First-principles data

MACE-MPA-0+D3(BJ) (machine-learned potential) predicts that monoclinic CuSnO2 (C2/m) (-3% isotropic strain within the (010) plane) has an average volume per atom of 16.6 Å^3/atom. HSE gives Ru2As3P (Pm) (+2.4% biaxial strain in the (001) plane) a lattice parameter a of 5.453 Å, a unit-cell edge length b of 3.008 Å, a lattice constant c of 6.050 Å, a density of 7.662 g cm⁻³, an average nearest-neighbor distance of 2.400 Å and a shortest bond length from As to its first coordination sphere of 2.434 Å.